{"formula": "layered LiRhO2", "sg": "R-3m", "case": "Mg substituting for Li, 1 in 13", "xc": "DFT (PBEsol)", "ΔE_sub [eV]": 0.3}
{"formula": "Pt5NiCu4", "sg": "P4/mmm", "case": "(110) surface, 7.7 Å film", "xc": "HSE12", "remark": "doubtful: it includes the strain energy of another functional's geometry", "surface energy γ [J/m^2]": 1.7}
{"formula": "Zr2WMoS8", "sg": "Pm, No. 6", "xc": "HSE06+D3(BJ)", "mean density of states in a window of roughly ±0.4 eV centred on E_F [states/eV per atom]": 0.345}
{"formula": "RuNi4Al5", "sg": "P4/mmm", "xc": "OFR2", "remark": "doubtful: it includes the strain energy of another functional's geometry", "heat of formation [eV/atom]": -0.7}